First-principles data

B2Ir2Zn (I4/mmm, tetragonal), after r2SCAN structural relaxation by r²SCAN + Boltzmann transport with a constant mean free path (remark: this method missed its lab check; the bands' parts of the mean Hall coefficient nearly cancel, so unequal scattering could change even its sign; so anisotropic that a polycrystal's value can lie far from the mean) => ordinary weak-field Hall coefficient at 295 K (negative if electron-like) (field along a) 15.6 ×10⁻¹⁰ m³/C, ordinary weak-field Hall coefficient at 295 K (negative if electron-like) (field along c) -5.36 ×10⁻¹⁰ m³/C, ordinary weak-field Hall coefficient at 295 K (negative if electron-like) (averaged over directions) 8.62 ×10⁻¹⁰ m³/C